At the r2SCAN+U level, monoclinic La<sub>5</sub>Co<sub>3</sub>NbO<sub>13</sub> in #4 shows a K<sub>0</sub> of 135 GPa.
At the DFT (r2SCAN) level, Be2GeO4 in Pc shows a K<sub>0</sub> of 132 GPa.
At the r2SCAN+rVV10 level, trigonal GeSi<sub>2</sub> in #164 shows a volume of 21 Å³/atom.
According to DFT-PBEsol, cubic Sc<sub>4</sub>Os<sub>3</sub>Pb in #229 has a net spin moment of 0.0 μ_B/atom.